According to DFT-r2SCAN, Sc2AgAl (space group Fm-3m) has a bulk modulus of 85 GPa.

At the DFT-r2SCAN level, intermetallic ZrRuIrIn (space group F-43m, cubic) shows a bulk modulus of 206 GPa.

At the DFT-r2SCAN level, InGa5Al (space group P4/mmm) shows a bulk modulus of 53 GPa.

According to r²SCAN+rVV10, CuIn3P2Te2 (space group P-4m2) has a bulk modulus of 61 GPa.

According to DFT-r2SCAN, intermetallic La$_{2}$Cu$_{7}$Ga$_{3}$ (space group P2/m, monoclinic) has a bulk modulus of 104 GPa.

At the DFT-r2SCAN level, ZrTi$_{2}$GaN (zirconium titanium gallium nitride) (space group P4/mmm, tetragonal) shows a bulk modulus of 161 GPa.

At the DFT-r2SCAN level, Ti$_{2}$WGe$_{2}$ (titanium tungsten germanide) (space group P4/mbm, tetragonal) shows a bulk modulus of 177 GPa.

At the r²SCAN+rVV10 level, C$_{6}$H$_{5}$O$_{3}$PSn (space group Cc, monoclinic) shows a bulk modulus of 14 GPa.

At the DFT-r2SCAN level, MgZr2N3 (space group Pnma) shows a bulk modulus of 230 GPa.

At the DFT-r2SCAN level, intermetallic TmAuIn (space group P-62m, hexagonal) shows a bulk modulus of 98 GPa.

At the DFT-r2SCAN level, Pt$_{2}$SnGe$_{2}$ (platinum tin germanide) (space group C2/m, monoclinic) shows a bulk modulus of 124 GPa.

At the DFT-r2SCAN level, CaCuAl (space group Pnma) shows a bulk modulus of 62 GPa.

At the r²SCAN+U+rVV10 level, GaCrF$_{3}$ (gallium chromium fluoride) (space group P-1, triclinic) shows a bulk modulus of 14 GPa.

According to r²SCAN+rVV10, CaC8O4F4·4H2O (space group P21/m) has a bulk modulus of 35 GPa.

At the DFT-r2SCAN level, BaSnGe$_{3}$O$_{9}$ (space group P-6c2, hexagonal) shows a bulk modulus of 103 GPa.

At the DFT-r2SCAN level, intermetallic Sc$_{5}$MgCo$_{4}$ (space group P4/mmm, tetragonal) shows a bulk modulus of 79 GPa.